Within rVV10, 1T-zirconium(IV) telluride (P-3m1, no. 164) is found to have a DOS near EF (about ±0.4 eV) of 0.328 states/eV per atom.
Within r²SCAN+SOC, YAg5Al7 (C2, no. 5) is found to have a DOS near EF (about ±0.4 eV) of 0.240 states/eV per atom.
Within r2SCAN, La2Pt2SiGe3 (Amm2, no. 38) is found to have a DOS near EF (about ±0.4 eV) of 0.359 states/eV per atom and an energy relative to the composition-weighted average of LaPtSi2 and LaPtGe2 in their Cmcm forms of 25.07 meV per atom.
Within MS1, Sr2PtCd3Al4 (P-4m2, no. 115) (remark: doubtful) is found to have a DOS near EF (about ±0.4 eV) of 0.421 states/eV per atom.
Within vdW-DF2, B19 MoPt is found to have a DOS near EF (about ±0.4 eV) of 0.808 states/eV per atom.
Within PBEsol, the neutral Pd vacancy (V(Pd)) in Pt3Pd3GeSi2 (P3, no. 143) (27-atom cell) is found to have a DOS near EF (about ±0.4 eV) of 0.223 states/eV per atom.
Within HSE06, Zr substituting for Ti (7-fold site) in Ti5Se4 (I4/m) (1 in 15) is found to have a DOS near EF (about ±0.4 eV) of 0.538 states/eV per atom.
Nb substituting for Mo (site 2 of 2) in TaMo3Se8 (Imm2) (1 in 6) was studied in HSE06+D3(BJ), where its DOS near EF (about ±0.4 eV) equals 0.343 states/eV per atom.
VGa3 (I4/mmm, no. 139) was studied in AM05, where its DOS near EF (about ±0.4 eV) equals 0.356 states/eV per atom.
Sr3Ni3Ga4 (R3m) was studied in r2SCAN (remark: doubtful: the average over energy may be far from the value at the Fermi level itself, and can even change the other way), where its DOS near EF (about ±0.4 eV) equals 0.456 states/eV per atom.
Within r2SCAN, Rh on the Co site (Rh(Co)) (site 2 of 3) in Ti3IrCo2 (P-3m1, no. 164) (1 in 12) is found to have a DOS near EF (about ±0.4 eV) of 0.599 states/eV per atom, a spin polarization around the Fermi energy of 52.63 %, a cell spin magnetic moment of 15.61 μ_B and a maximum atom-resolved spin moment of 1.637 μ_B.
Within PBEsol, Cr on the Nb site (Cr(Nb)) (5-fold site) in tetragonal Nb4N3 (1 in 20) is found to have a DOS near EF (about ±0.4 eV) of 0.419 states/eV per atom, a spin polarization around the Fermi energy of 1.05 %, a cell spin magnetic moment of 1.648 μ_B and a maximum atom-resolved spin moment of 1.756 μ_B.